DFT results

Formula  System  Functional  Remark  Result
rearranged form of bare β-Si3N4(0001)  recoil ejection of N from the surface, kick 25° from the outward normal at a random open azimuth to the N atom, which has 2 N-Si bonds to the surface and is outermost, 1.50 nm² cell at 0 K  r²SCAN+rVV10 on r²SCAN geometries  not checked against measurements  frozen-atom removal energy (to take neutral N far away with every atom frozen) 7.54 eV
fluorinated α-Al2O3(1-102), with 8.2 terminal F and 8.2 bridging F per nm²  recoil ejection of AlF from the surface, kick along the outward normal to the group AlF as a whole with ligands that it shared with its neighbours, which has 5 Al-O and 2 F-Al bonds to the surface and whose Al lies 3.19 Å below the highest atom, 1.22 nm² cell at 0 K  RPBE on r²SCAN geometries  not checked against measurements  frozen-atom removal energy (to take neutral AlF far away with every atom frozen) 12.11 eV
bare p(2×2) buckled-dimer (100) surface of silicon modified by adding 6.8 HF per square nanometer  recoil ejection of SiF3 from the surface, COM kick to SiF3 along the outward normal, 1 Si-Si bond to slab, group's Si at depth 1.17 Å from topmost atom, A_cell = 1.18 nm², T = 0 K  r²SCAN+rVV10 on r²SCAN geometries  the same calculation in r2SCAN missed its lab check on differences between elements' cohesive energies  frozen-atom removal energy (to take neutral SiF3 far away with every atom frozen) 3.26 eV
bare RuAl(110)  recoil ejection of Al from the surface, kick along the outward normal to the Al atom, which has 6 Al-Ru and 4 Al-Al bonds to the surface and lies 0.01 Å below the highest atom, 1.00 nm² cell at 0 K  r²SCAN+rVV10 on r²SCAN geometries  not checked against measurements; r2SCAN probably overstates the slab's magnetism  frozen-atom removal energy (to take neutral Al far away with every atom frozen) 7.36 eV
fluorinated monoclinic ZrO2(-111), with 18.0 F per nm²  recoil ejection of O from the surface, kick along the outward normal to the O atom, which has 3 O-Zr bonds to the surface and lies 1.89 Å below the highest atom, 1.33 nm² cell at 0 K  r²SCAN+rVV10 on r²SCAN geometries  not checked against measurements  frozen-atom removal energy (to take neutral O far away with every atom frozen) 9.62 eV
initially clean Mo(110) surface with H at a coverage of 4.8 × 10¹⁴ cm⁻²  recoil ejection of Mo from the surface, kick along the outward normal to the Mo atom, which has 10 Mo-Mo and 2 Mo-H bonds to the surface and lies 1.10 Å below the highest atom, 0.84 nm² cell at 0 K  RPBE on r²SCAN geometries  the same calculation in r2SCAN missed its lab check on differences between elements' cohesive energies  frozen-atom removal energy (to take neutral Mo far away with every atom frozen) 7.21 eV
rearranged form of fluorinated β-Ga2O3(010), with terminal F and bridging F  recoil ejection of F from the surface, kick along the outward normal to the F atom, which has 1 F-Ga bond to the surface and is outermost, 1.37 nm² cell at 0 K  HSE06 on r²SCAN geometries  not checked against measurements  frozen-atom removal energy (to take neutral F far away with every atom frozen) 5.06 eV
bare p(2×2)-reconstructed Si0.5Ge0.5(100) surface with buckled dimers  recoil ejection of Si from the surface, kick 50° from the outward normal at a random open azimuth to the Si atom, which has 3 Si-Ge bonds to the surface and lies 0.88 Å below the highest atom, 1.22 nm² cell at 0 K  HSE06 on r²SCAN geometries  not checked against measurements  frozen-atom removal energy (to take neutral Si far away with every atom frozen) 6.00 eV
rearranged form of α-cristobalite SiO2(101) with NH2  recoil ejection of H from the surface, PKA: outermost H with 1 H–N bond to the surface, direction: outward normal, cell: 1.63 nm², temperature: 0 K  PBEsol on r²SCAN geometries  not checked against measurements  frozen-atom removal energy (to take neutral H far away with every atom frozen) 5.43 eV
initially bare monoclinic HfO2(-111), then modified (O replaced by 2 F: 0.8 per nm²)  recoil ejection of HfF from the surface, kick along the outward normal to the group HfF as a whole with ligands that it shared with its neighbours, which has 5 Hf-O, 1 Hf-F and 1 F-Hf bonds to the surface and whose Hf lies 1.23 Å below the highest atom, 1.31 nm² cell at 0 K  DFT-r2SCAN  not checked against measurements  frozen-atom removal energy (to take neutral HfF far away with every atom frozen) 21.86 eV
initially bare W(110), then modified (added O: 3.5 per nm²)  recoil ejection of O from the surface, kick along the outward normal to the O atom, which has 3 O-W bonds to the surface and is outermost, 0.85 nm² cell at 0 K  RPBE on r²SCAN geometries  the same calculation in r2SCAN missed its lab check on differences between elements' cohesive energies  frozen-atom removal energy (to take neutral O far away with every atom frozen) 6.99 eV
bare Ge(111), with adatoms and rest atoms (2×2)  recoil ejection of Ge from the surface, kick along the outward normal to the Ge atom, which has 3 Ge-Ge bonds to the surface and lies 0.73 Å below the highest atom, 1.66 nm² cell at 0 K  HSE06 on r²SCAN geometries  the same calculation in r2SCAN missed its lab check on differences between elements' cohesive energies  frozen-atom removal energy (to take neutral Ge far away with every atom frozen) 5.46 eV
clean (110) surface of NiAl  recoil ejection of Al from the surface, kick along the outward normal to the Al atom, which has 6 Al-Ni and 4 Al-Al bonds to the surface and is outermost, 0.92 nm² cell at 0 K  RPBE on r²SCAN geometries  not checked against measurements  frozen-atom removal energy (to take neutral Al far away with every atom frozen) 5.31 eV
(100) surface of TiN, initially bare, with 2.8 oxygen atoms added per square nanometer  recoil ejection of O from the surface, PKA: outermost O with 1 O–Ti bond to the surface, direction: outward normal, cell: 0.71 nm², temperature: 0 K  RPBE on r²SCAN geometries  not checked against measurements  frozen-atom removal energy (to take neutral O far away with every atom frozen) 7.02 eV
fluorinated MgO(111), with 13.1 bridging F per nm²  recoil ejection of F from the surface, kick along the outward normal to the F atom, which has 3 F-Mg bonds to the surface and is outermost, 0.91 nm² cell at 0 K  RPBE on r²SCAN geometries  not checked against measurements  frozen-atom removal energy (to take neutral F far away with every atom frozen) 7.39 eV
clean (10-10) surface of AlN  recoil ejection of N from the surface, kick 50° from the outward normal at a random open azimuth to the N atom, which has 3 N-Al bonds to the surface and is outermost, 0.93 nm² cell at 0 K  DFT-r2SCAN  not checked against measurements  frozen-atom removal energy (to take neutral N far away with every atom frozen) 8.98 eV
initially bare Cu(111), then modified (added Br: 9.1 per nm²)  recoil ejection of Br from the surface, kick along the outward normal to the Br atom, which has 1 Br-Cu bond to the surface and is outermost, 0.66 nm² cell at 0 K  RPBE on r²SCAN geometries  the same calculation in r2SCAN missed its lab check on differences between elements' cohesive energies  frozen-atom removal energy (to take neutral Br far away with every atom frozen) 1.98 eV
rearranged form of amorphous InGaZnO4 with OH  recoil ejection of OH from the surface, whole OH group kicked along the outward surface normal, 1 O–Ga bond to the surface, group's O atom 1.33 Å below the topmost atom, 1.16 nm² cell, 0 K  HSE06 on r²SCAN geometries  not checked against measurements; a learned potential made the glass  frozen-atom removal energy (to take neutral OH far away with every atom frozen) 4.61 eV
WS2 monolayer  recoil ejection of S from the surface, kick 25° from the outward normal at a random open azimuth to the S atom, which has 3 S-W bonds to the surface and is outermost, 1.39 nm² cell at 0 K  r²SCAN+rVV10 on r²SCAN geometries  not checked against measurements  frozen-atom removal energy (to take neutral S far away with every atom frozen) 6.49 eV
monolayer of MoS2, then modified (added O: 0.7 per nm²)  recoil ejection of O from the surface, PKA: outermost O with 1 O–S bond to the surface, direction: outward normal, cell: 1.40 nm², temperature: 0 K  DFT-r2SCAN  not checked against measurements  frozen-atom removal energy (to take neutral O far away with every atom frozen) 3.35 eV